According to r2SCAN+rVV10, Hg2GeSe4 (I-4) has a G of 18 GPa and a Young's modulus of 47 GPa.
At the r2SCAN level, Nb3P2 (P4/m) shows a G of 110 GPa and a Young's modulus of 278 GPa.